{"compound": "NiCu2In", "space_group": "P4/mmm, no. 123", "system": "neutral copper antisite on the nickel site, 32-atom cell, chemical potentials of the pure elements", "method": "MACE-MPA-0 (machine-learned potential)", "formation energy E_f [eV]": 0.22}
{"compound": "Ge2SbS3", "space_group": "P-1", "system": "neutral Sb vacancy, 36-atom cell, from the pure elements", "method": "r²SCAN+SOC", "remark": "doubtful: it includes the strain energy of another functional's geometry", "formation energy E_f [eV]": 0.04}
{"compound": "HfIr4Al3", "space_group": "P4/mmm, no. 123", "system": "neutral iridium monovacancy, 32-atom cell, chemical potentials of the pure elements", "method": "MS0", "remark": "doubtful: it includes the strain energy of another functional's geometry", "formation energy E_f [eV]": 2.24}
{"compound": "LaYSbO2", "space_group": "I4mm, no. 107", "system": "neutral lanthanum antisite on the yttrium site, 25-atom cell, chemical potentials of the pure elements", "method": "r²SCAN+SOC", "remark": "doubtful: it includes the strain energy of another functional's geometry", "formation energy E_f [eV]": 0.01}
{"compound": "Zn8S5Se3", "space_group": "Pmm2", "system": "neutral Se vacancy (site 2 of 2), 32-atom cell, from the pure elements", "method": "AM05", "remark": "doubtful: it includes the strain energy of another functional's geometry", "formation energy E_f [eV]": 3.58}
{"compound": "La2Pt2SbP", "space_group": "P3m1, no. 156", "system": "neutral antimony antisite on the phosphorus site, 24-atom cell, chemical potentials of the pure elements", "method": "DFT-PBEsol", "formation energy E_f [eV]": 0.33}
{"compound": "SnPt2S2Se4", "space_group": "C2/m", "system": "neutral Pt-on-Se antisite (next to 3 Pt), 27-atom cell, from the pure elements", "method": "r²SCAN+rVV10", "formation energy E_f [eV]": 1.67}
{"compound": "Sc4AsS3", "space_group": "I4/mmm", "system": "neutral Sc vacancy (next to 1 As and 5 S), 32-atom cell, from the pure elements", "method": "MS0", "remark": "doubtful: it includes the strain energy of another functional's geometry", "formation energy E_f [eV]": 0.94}